Calculated properties

compound; theory; remark; result
hexagonal Ti2AlC(0001) on a perovskite Ti3AlN(111) substrate; r2SCAN+rVV10; -; "work of separation 5.22 J/m2; shortest nearest-neighbor distance across the interface 2.09 Å; junction contact potential -0.268 eV"
cubic Mo3Ge(100)/SiO2(001) (P4_12_12); r2SCAN+rVV10 with HSE06 band edges; this method failed a lab check: a barrier's change between two metals on one substrate; "n-type Schottky barrier height 2.69 eV; p-type Schottky barrier height 4.86 eV"
monolayer Mg(OH)2 stacked on monolayer WS2; r2SCAN+rVV10 with HSE06 band edges; -; conduction-band offset (Mg(OH)2 minus WS2) 2.83 eV
orthorhombic HfTe5(010) on a fcc Au(111) substrate; r2SCAN+rVV10; -; "work of separation 0.527 J/m2; shortest nearest-neighbor distance across the interface 2.79 Å; junction contact potential -0.914 eV"
α-Al(110)/pyrochlore La2Zr2O7(110); r2SCAN+rVV10 with HSE06 band edges; this method failed a lab check: a barrier's change between two metals on one substrate; "n-type Schottky barrier height 1.07 eV; p-type Schottky barrier height 4.47 eV"
Fm-3m SnTe(100) on Fm-3m MgO(100); r2SCAN+rVV10 with HSE06 band edges; -; "valence-band offset (SnTe minus MgO) 2.63 eV; conduction-band offset (SnTe minus MgO) -3.81 eV"
cubic ScB12(111) on an orthorhombic GeS(100) substrate, fit 2; r2SCAN+rVV10; this method failed a lab check: work of separation; work of separation 1.37 J/m2
monolayer PbO stacked on monolayer MoS2; HSE06 with r2SCAN's spin-orbit shift; -; "calculated band gap of MoS2 2.07 eV; calculated band gap of PbO 3.56 eV"